Task: estimate the DFT-r2SCAN result for Ga-site Ir (Ir$_{Ga}$) in cubic gallium aluminum phosphide (Ga$_3$AlP$_4$) [P$\bar{4}$3m] (alloy with ordered site occupancies) (remark: the spin is unsure; a lower state may be missing).
Answer: number of unpaired spins in charge state +1 1 and Ir site-projected magnetic moment inside the PAW augmentation sphere, defect charge +1 0.35 μB

Q: What does r²SCAN on HSE06 geometries give for Ti-site Zn (Zn$_{Ti}$) in rutile titanium(IV) oxide (q = -1, S = 1/2, approximate Cs symmetry) (remark: this charge is never the stable one)?
A: The net spin magnetization summed over all O sites is 1.07 electrons, the net spin magnetization summed over all Ti sites is -0.07 electrons and the net spin magnetization summed over all Zn sites is 0.00 electrons.

Q: What does HSE06 on r²SCAN+rVV10 geometries give for a free-standing (011) film of 8 cation layers cut from polar orthorhombic (Pca21) ZrO2 (polar axis c, with 1 × (O replaced by NH) on each face per 38 Å² cell) (remark: not checked against measurements)?
A: The energy of the uncleaved crystal above the bulk monoclinic phase (space group P21/c) is 62.7 meV per cation.

Q: What does harmonic transition-state theory on optB88-vdW//rev-vdW-DF2 give for the reaction Rh(EtCp)(cod)* → Rh(cod)* + (EtCp)* on Rh(111) precovered with 10.2 H per nm² (1.57 nm² cell, cod: 1,5-cyclooctadiene) (remark: the same calculation in rev-vdW-DF2 missed its lab check on clean surfaces' barriers; the path may rise further; only an estimate, as no saddle converged; may be too fast, as any rise to the separated fragments isn't counted)?
A: The log10 of the forward rate constant in s⁻¹ at 200 °C is 7.0, the log10 of the forward rate constant in s⁻¹ at 300 °C is 7.9 and the log10 of the forward rate constant in s⁻¹ at 400 °C is 8.5.

Q: What does DFT-HSE06 give for Cd-site Ir (Ir$_{Cd}$) in cubic cadmium(II) telluride (chemical potentials referenced to the elemental phases) (remark: a hybrid suits this metal reservoir poorly; not checked against measurements)?
A: The defect formation energy with E$_F$ halfway between the VBM and CBM is 2.75 eV, the ground-state defect charge for E$_F$ − E$_V$ = E$_g$/2 is 0.00 e, the formation energy at the VBM for charge state +2 is 2.41 eV, the formation energy at the VBM for charge state +1 is 2.55 eV, the formation energy at the VBM for charge state 0 is 2.75 eV and the formation energy at the VBM for charge state -1 is 4.21 eV.

Q: What does r²SCAN+rVV10 give for initially clean Ir(100) after adsorption of 0.9 F atoms per nm² (1.18 nm² slab cell) (remark: from a provisional projection)?
A: The bond-averaged F-Ir ICOHP for added F atoms with Ir coordination number 2 is -2.18 eV and the average F–Ir ICOBI of added F atoms coordinated to 2 Ir is 0.25.

Task: estimate the r²SCAN+rVV10 result for a free-standing (001) film of 6 cation layers cut from polar orthorhombic (Pca21) HfO2 (polar axis c, 1×2 cell, with 2 × (OH⁻ added on the positive face and H⁺ added on the negative face), doped with 1 Zr for Hf per 52 Å² cell, dopants in the middle layers) (remark: not checked against measurements).
Answer: average bond-vector distortion on doping, cation layer 1 counted from the P⁺ face 0.00 Å, average bond-vector distortion on doping, cation layer 2 counted from the P⁺ face 0.01 Å, average bond-vector distortion on doping, cation layer 3 counted from the P⁺ face 0.01 Å, average bond-vector distortion on doping, cation layer 4 counted from the P⁺ face 0.01 Å, average bond-vector distortion on doping, cation layer 5 counted from the P⁺ face 0.00 Å and average bond-vector distortion on doping, cation layer 6 counted from the P⁺ face 0.00 Å

Task: estimate the DFT-HSE06 result for a complex of Ga-site Al and Ga-site Li (Al$_{Ga}$–Li$_{Ga}$) in beta-gallia (charge -1, spin 1/2, on the Ga site with 4 O at a mean 1.84 Å and the Ga site with 6 O at a mean 2.00 Å, about C1 symmetry, nucleus: Al with 6 O at 1.78 to 2.05 Å, part of the defect, 4.31 Å from the atom with the most spin).
Answer: e²qQ/h of ²⁷Al -7.83 MHz, quadrupolar asymmetry parameter η$_Q$ 0.46 and site spin magnetisation (Voronoi-cell integration) 0.000 electrons